Calculated properties

Ag₅SbS₄Br₂ [Amm2, #38] by r²SCAN shifted to the HSE06 gap → long-wavelength refractive index 2.52, electronic dielectric constant 6.36, index of refraction n for 589 nm light 2.92, optical anisotropy Δn in the long-wavelength limit 0.049, Δn(589 nm) 0.037, photon energy hν at the 1 per micron onset of direct absorption 1.81 eV